First-principles data

Within r²SCAN+D3(BJ), a V(Te)× center (site 1 of 3) in SeTaTe3Zr (P3m1, #156) (periodic cell with 24 atoms) is found to have a density of states within about 0.4 eV of the Fermi level of 0.336 states/eV per atom.
Within HSE06 hybrid DFT, Bi substituting for Al (next to 3 C) in Al6C3N2 (R-3m) (1 in 18) is found to have a computed gap between filled and empty levels of 0.000 eV and a largest spin moment on one atom of 0.000 μB.
Within GGA-PBEsol, a Mn(Ge)× center in CGe2La2Mn2 (C2/m, #12) (periodic cell with 28 atoms) (remark: doubtful) is found to have a density of states within about 0.4 eV of the Fermi level of 0.799 states/eV per atom, a spin polarisation near the Fermi level of -0.34 %, a net spin moment of the cell of 0.714 μB and a largest spin moment on one atom of 1.471 μB.
Within r²SCAN+rVV10, a Sn(Ga) center (site 4 of 4) in Ga4In2P5Sb (Cm, #8) (1 out of 12) is found to have a substitution energy of 1.7 eV.
Within r2SCAN meta-GGA, Ir2Sb2TeS (P21) is found to have an electron effective mass of 0.47 electron masses.
Within HSE06 hybrid DFT, a Ti(Mo) center in CGa2Mo2 (P6_3/mmc, #194) (1 out of 16) is found to have a density of states within about 0.4 eV of the Fermi level of 0.333 states/eV per atom.
Within WC, Cd8O2SSe5 (P1, #1) (remark: doubtful: it includes the strain energy of another functional's geometry) is found to have an energy of mixing from Cd4OS3 and Cd4OSe3 in the Pmn21 structure of 0.447 meV/atom.
Within r2SCAN meta-GGA, a V(Ag)× center in Ag4BaPd2 (I4/mmm, #139) (periodic cell with 28 atoms) is found to have a density of states within about 0.4 eV of the Fermi level of 0.310 states/eV per atom.